Simulation summary

DD-PBE0 on HSE06 geometries predicts that the complex formed by Ta substituting for Zr and Al substituting for Zr in monoclinic zirconia in P2<sub>1</sub>/c (charge +1, spin 1/2, about C1 symmetry, nucleus: Zr with 7 O at 2.04 to 2.36 Å, 2.36 Å from the atom with the most spin) (remark: a lower, rearranged state exists; the isotropic part is numerically unsure by about 3 MHz; the isotropic part lacks core polarization) has an isotropic ⁹¹Zr hyperfine coupling a of 7.99 MHz.